Simulation summary

| crystal | symmetry | system | theory | remark | result |
|---|---|---|---|---|---|
| Ti₄AuC₂ | Cmcm | 197Au Mössbauer spectrum | r²SCAN | - | quadrupolar splitting for Au 2.88 mm/s; principal component of the electric field gradient at the gold site 25.7 ×10²¹ V/m²; electric field gradient asymmetry η at the gold nucleus 0.57 |
| CaZrV₂O₈ | I-4m2 | Nb incorporated on the Zr sublattice, under the most favorable growth conditions for the defect | r2SCAN with HSE06 band edges | - | formation energy with the Fermi level at midgap 0.01 eV |
| A-type Y2O3 | P-3m1 | Ho on Y's site, in the growth that favours it most | r2SCAN with HSE06 band edges | further charges may be stable | charge-state 0 formation energy (EF at the VB maximum) 0.22 eV |
| Mn2Au6Zn | P42/mnm | - | r2SCAN + spin-orbit coupling | - | magnetic anisotropy energy density 0.98 MJ/m³; magnetic anisotropy energy (MAE) 0.45 meV per magnetic atom; μ₀H_K 3.6 T; dimensionless magnetic hardness (κ) 1.61; upper bound on (BH)_max 94 kJ/m³ |
| PdIrVS4 | Imma | - | r²SCAN | - | principal component of the electric field gradient at the iridium site -6.45 ×10²¹ V/m²; electric field gradient asymmetry η at the iridium nucleus 0.10; Ir NQCC (absolute value) 127 MHz; highest-frequency Ir NQR line 63.7 MHz |
| Sr2CaRhO6 | Fm-3m | - | r2SCAN + spin-orbit coupling | - | orbital magnetic moment of rhodium with spins along c 0.010 Bohr magnetons; orbital magnetic moment of oxygen with spins along c 0.006 Bohr magnetons; orbital moment of Rh for a-axis magnetisation 0.011 Bohr magnetons |
| zinkosite (zinc sulfate) | - | C incorporated on the O sublattice, 8d site (0.12, 0.07, 0.33) | r2SCAN with HSE06 band edges | By its imaginary polar vibration the perfect crystal would distort at 0 K, and these numbers are for the undistorted form | (0/2−) defect level above the top of the valence band 3.89 eV; (0/2−) defect level below the bottom of the conduction band 2.34 eV |
| Rb₂NaCu₂Cl₆ | C2/m | - | r²SCAN | - | spin wave stiffness parameter Dsw 68 meV Å²; exchange stiffness constant Aex 0.09 pJ/m |